We ran LAK on r²SCAN geometries on an O atom (bonded to 2 In and 1 Ga at 1.84 to 2.08 Å) in InGaZnO4 quenched into the amorphous state at 270 K ps⁻¹ (sample 7, generated by quenching, no defect introduced) (remark: such values missed their lab check; a learned potential made the glass) and found that its ¹⁷O quadrupolar coupling constant C_Q is 5.01 MHz.